DFT results

At the r²SCAN level, Fe₁₅TiP₆₄ [C2, #5] shows an E_f of -0.31 eV per atom. According to r²SCAN, Dy₃S₂ [R3̄m, #166] has an E_f of -1.83 eV per atom. At the r²SCAN level, In₈SbAs₇F₄₈ [R3̄, #148] shows an E_f of -2.27 eV per atom. According to r²SCAN, Cu4HfTe4 [P-43m] has an E_f of -0.35 eV per atom. At the r²SCAN level, InMgF₅ [C2/c, #15] shows an E_f of -3.23 eV per atom. According to r²SCAN, NiScB₂ [Pnma, #62] has an E_f of -0.64 eV per atom. According to r²SCAN, Ta₄C₃ [R3m, #160] has an E_f of -0.66 eV per atom. According to r2SCAN+rVV10, ordered BeSn₀.₅Ge₀.₅P₂ [I4̄, #82] has an E_f of -0.31 eV per atom.